Crystal; Case; Method; Remark; Energy relative to the bulk monoclinic (P21/c) phase and free H2O at 0 K [meV per cation]
freestanding ZrO₂ membrane with (100) faces and 6 cation layers, derived from the monoclinic P21/c polymorph; with 2 adsorbed H₂O per face in a 28 Å² surface unit cell; HSE06 on r²SCAN+rVV10 geometries; not checked against measurements; -6.4
freestanding HfO₂ membrane with (101) faces and 8 cation layers, derived from the monoclinic P21/c polymorph; with 2 adsorbed H₂O per face in a 41 Å² surface unit cell; r²SCAN+rVV10; not checked against measurements; 150.4